{"formula": "cubic FeGa intermetallic", "sg": "Pm-3m", "xc": "PBEsol", "mass density [g/cm^3]": 8.802, "avg. NN distance r_NN [Å]": 2.487, "lattice parameter along the a axis [Å]": 2.872, "mean distance between the gallium site and the 2 closest atoms [Å]": 2.487}
{"formula": "hexagonal magnesium titanium telluride (MgTiTe2)", "sg": "P6_3/mmc", "xc": "PET-OMat-S (machine-learned potential)", "B_0 [GPa]": 59}
{"formula": "monoclinic potassium lanthanum niobium oxide (KLaNb2O6)", "sg": "C2/m", "xc": "SevenNet-l3i5+D3(BJ) (machine-learned potential)", "volume per atom [A^3/atom]": 18.0}
{"formula": "C12H11Cl3CoN6", "sg": "P-1", "xc": "RS-DDH", "largest atomic spin magnetic moment [μ_B]": 2.578}
{"formula": "Fe3Co", "sg": "Immm", "case": "+1.5% biaxial strain in the (010) plane", "xc": "BEEF-vdW", "density of states N(E) averaged over approximately E_F ± 0.2 eV [states/eV per atom]": 0.476, "mean Fermi speed [10⁵ m/s]": 4.614, "spin polarization around the Fermi energy [%]": -32.69, "largest atomic spin magnetic moment [μ_B]": 2.680}
{"formula": "tetragonal Ba2Mg2AsSbF2", "sg": "P4mm", "xc": "PET-MAD-S 1.6 (machine-learned potential)", "polycrystalline shear modulus in the Voigt-Reuss-Hill approximation [GPa]": 27.73, "VRH Young's modulus [GPa]": 68.92, "elastic stiffness coefficient c11 [GPa]": 98.69, "elastic stiffness coefficient c12 [GPa]": 13.87, "elastic stiffness coefficient c13 [GPa]": 30.11, "elastic stiffness coefficient c33 [GPa]": 60.59}
{"formula": "La2AsN", "sg": "P4/mmm", "case": "+2.4% uniaxial strain along [110]", "xc": "r2SCAN+D3(BJ)", "computed energy band gap [eV]": 0.00}
{"formula": "cubic TiTa4Mo intermetallic", "sg": "F-43m", "xc": "PET-OMat-S (machine-learned potential)", "remark": "without LO-TO splitting", "maximum zone-center phonon frequency (no LO-TO splitting) [cm-1]": 281}
{"formula": "tetragonal Sn4GeTe5", "sg": "I4", "case": "under biaxial strain of +1% in the (001) plane", "xc": "PET-OMAD-S (machine-learned potential)", "volume per atom [A^3/atom]": 30.6}
{"formula": "CsGaTe2", "sg": "Ama2", "case": "+1.5% shear strain between [100] and [001]", "xc": "HSE06", "avg. NN distance r_NN [Å]": 2.947, "min. Ga–1NN distance [Å]": 2.625, "longest Ga–neighbour distance in the first coordination sphere [Å]": 2.646}
{"formula": "orthorhombic IrAuCu4 intermetallic", "sg": "Pmmm", "xc": "r2SCAN", "ΔH_f [eV/atom]": 0.07}
{"formula": "ε-dititanium nitride", "case": "under biaxial strain of -1.2% in the (110) plane", "xc": "SevenNet-l3i5 (machine-learned potential)", "strain energy E_s [meV atom⁻¹]": 4.703, "mean in-plane stress σ_∥ (positive = tensile) [GPa]": -5.137}